Simulation summary

r2SCAN run on In-Ga-Zn oxide (amorphous, 1:4:1 metal atomic ratio), Ga atom (bonded to 4 O; 3.19 Å from the defect) at an O vacancy holding one H (charge -1; as H on metal; the missing O was bonded to 2 Ga and 1 Zn; nearest metals Zn at 1.6 Å, Ga at 1.7 Å, Ga at 1.9 Å, Ga at 3.2 Å and Ga at 3.2 Å) (remark: such values missed their lab check; a learned potential made the glass; metals trap two of the electrons, and in HSE06 such forms are almost never as stable as charge +1) finished: ⁷¹Ga C_Q = -12.7 MHz, electric field gradient asymmetry parameter = 0.76
LDA run on RP-structured Ca₄Hf₃O₁₀, (001)-oriented film under +2% biaxial strain, space group P21/c (remark: not checked against measurements; the Ruddlesden-Popper cell can't hold tilts that may lower it) finished: total-energy difference (strained minus stress-free cell) = 216.8 meV per formula unit, mean in-plane stress σ∥ (tension positive) = 6.1 GPa
DD-PBE0 on HSE06 geometries run on cubic gallium(III) arsenide, complex formed by oxygen substituting for arsenic and sulfur substituting for arsenic, charge +1, spin 1/2, about Cs symmetry, nucleus: S with 4 Ga at 2.44 to 2.50 Å, part of the defect, 2.5 Å from the atom with the most spin (remark: this charge is never the stable one) finished: ³³S nuclear quadrupole coupling constant = 2.57 MHz, N↑ − N↓ in the atom's Voronoi cell = 0.060 electrons
PBEsol run on TiO₂ (titania) (I4₁/amd, No. 141), anatase, (010)[100] shear, remaining stresses relaxed to zero (remark: the same calculation in r2SCAN missed its lab check; in r2SCAN an instability sets in before the peak) finished: ideal shear strength τ_max (first peak of true stress vs. strain) = 19.9 GPa